{"formula": "V_Si plus added H close to the interface between Si₄O₅N₂ and Si(001)", "case": "1.0 Å into the Si from interface 1", "xc": "HSE06", "remark": "one site in one model; the passivant doesn't stay bonded at the defect; the defect moves or rebonds away from this site; not checked against measurements", "E_bind (EF at Si VBM, relative to interstitial H at 5.5 Å depth in Si, positive = bound) [eV]": 1.99, "binding energy with respect to the hydrogen interstitial 5.5 Å deep in the silicon (positive when bound) for a Fermi level in the middle of the silicon band gap [eV]": 2.39}